Task: estimate the r²SCAN+D3(BJ)-ATM result for Al₂VO₅ (Cmcm, No. 63).
Answer: total magnetic moment per atom 0.12 μB per atom

Task: estimate the r2SCAN meta-GGA result for the (100) VAlO₃ surface (P2₁/m, No. 11) (film thickness 14.7 Å) (remark: not the ground state).
Answer: total magnetic moment per atom 0.40 μB per atom